Simulation summary

Formula  Space group  Case  Method  Remark  Result
zinc blende GaAs  No. 216  substitutional Sn on the As site (SnAs), charge -1, atom: As with 4 Ga at 2.43 to 2.46 Å, 4.1 Å from the defect  PBEsol ΔSCF on r²SCAN geometries  such values missed their lab check; one k-point can split like atoms by about 0.3 eV  E_B(As 3d) − E_B(As 3d, perfect crystal) -0.26 eV
Al2O3 on As-terminated In0.5Ga0.5As(001)  -  As atom (bonded to 1 Ga at 2.49 Å, 1 As at 2.50 Å and 1 In at 2.63 Å; 0.0 Å from the defect's centre; 1.0 Å into the In0.5Ga0.5As from the interface) at an As dangling bond (backed by one As, one Ga and one In) (charge -1; 1.0 Å into the In0.5Ga0.5As from the interface) in a stack  HSE06 ΔSCF  atoms' shifts narrowly missed their lab check; one small model of the interface; the alloy is an ordered stand-in  As 3d CLS vs. the same atom with the defect absent -1.24 eV